DFT results

Q: What does TASK give for boron substituting for a threefold-coordinated silicon atom bonded to three nitrogen atoms close to the interface of SiO₂ on Si₃N₄ (6.8 Å into the amorphous Si3N4 from interface 1) (remark: one site in one model; shallow levels aren't counted)?
A: The q(E_F = E_VBM), a-Si₃N₄ is 0.00 e and the stable charge state at the CBM of amorphous Si₃N₄ is -2 e.